[r2SCAN+rVV10] polar orthorhombic (Pca21) Hf0.5Zr0.5O2 with Sr on 3.12% of the cation sites and compensating vacancies on 1.56% of the O sites, (111) film at +2% biaxial strain, one quasi-random Zr16Hf15SrO63 cell: mean polar displacement of the anions from their fluorite sites = 0.259 Å